- a-InGaZnO<sub>4</sub> (cooling rate 3 K/ps), H atom (neighbours Ga at 1.67 Å (which has 3 O), Zn at 1.97 Å (3 O), In at 2.27 Å (4 O); nearest O at 2.70 and 2.80 Å) at an O vacancy holding two H (charge +2; as one H on metal and a hydroxyl; the missing O was bonded to 2 In, 1 Ga and 1 Zn; nearest metals Ga at 1.9 Å, Zn at 2.1 Å, In at 2.3 Å, In at 2.5 Å and Zn at 3.3 Å): LAK on r²SCAN geometries (remark: such values missed their lab check, which had only other elements; a learned potential made the glass) ²H NMR quadrupolar coupling parameter C_Q 0.052 MHz, EFG asymmetry parameter η 0.35